DFT results

r2SCAN+rVV10 gives the (0001) surface of Ge4As2Te7 (R-3m) (terminated by Te over As) a surface energy of 0.16 J/m2.
r2SCAN+rVV10 predicts that the (110) surface of Ba8AgN2 (C2/m) (terminated by Ba over Ba and N) has a surface energy of 0.26 J/m2.